DFT results

Crystal  Method  Smallest bond length between N of the adsorbate and Sc of the surface [Å]  Maximum C–H bond distance in the adsorbate [Å]  d_C–N of the adsorbed species [Å]
N(CH3)2 adsorbed on Sc/Si-terminated ScSi(010) (axes c < a < b)  rev-vdW-DF2  2.33  1.11  1.47